Calculated properties

ordered LaZn0.25Cd0.5Hg0.25Si (C2), at 6 GPa; r²SCAN; maximum distance from Si to its first-shell neighbors 2.532 Å; relative change in volume ΔV/V0 -6.540 %
Au5NiP (P4/mmm); PET-OMat-S (machine-learned potential); elastic stiffness c44 23.67 GPa; VRH Poisson's ratio 0.415; longitudinal sound speed in the polycrystalline material 3.162 km/s; polycrystalline transverse sound velocity 1.203 km/s; θD from the mean sound velocity 157.1 K
WV2CrN4 (Cmmm); N12; volume 8.8 Å³ per atom
1T-TiS2 (P-3m1), +1.5% shear strain between [1-100] and [11-20]; v2-sregTM; density of states N(E) averaged over approximately EF ± 0.2 eV 0.091 states/eV per atom
Ba4AsI5 (Immm); PBEsol; calculated electronic band gap 1.36 eV
InSbSeTe2 (C2); PBEsol; crystal density 6.218 g cm⁻³; ⟨dNN⟩ 2.752 Å; unit-cell edge length a 11.28 Å; unit-cell parameter b 7.270 Å; unit cell dimension c 7.436 Å; conventional unit cell angle β 91.11 °
Ca2VO4 (I4/mmm); HSE06 (remark: doubtful); calculated electronic band gap 1.91 eV
MgSe (R-3m); vdW-DF-cx; hole effective mass (harmonic mean over directions) 0.904 m_0